First-principles data

* Cu_Ni substitution at the CSL Σ5 (210)[001] symmetric tilt boundary in CaF2-structured NiSi2, substituting for Ni 1.4 Å from the boundary plane, one solute atom per 1.30 nm²: r2SCAN (remark: not checked against measurements) ΔE_seg from a substitutional site in bulk NiSi2 (negative = attractive) -1.27 eV